Simulation summary

* amorphous gallium zinc oxide with an atomic Ga:Zn ratio of 1:1, O atom (neighbours Ga at 1.82 Å (which has 4 O), Zn at 1.91 Å (4 O), Zn at 1.98 Å (4 O); 3.44 Å from the defect) at an O vacancy holding two H (charge 0; as two H on metals; the missing O was bonded to 2 Ga and 1 Zn; nearest metals Ga at 1.8 Å, Ga at 1.9 Å, Zn at 2.4 Å, Zn at 2.6 Å and Ga at 3.4 Å): LAK ΔSCF on r²SCAN geometries (remark: not checked against measurements; a learned potential made the glass; includes a lasting rearrangement of the glass) O 1s chemical shift in binding energy, referenced to the average of all O sites in the defect-free film -0.48 eV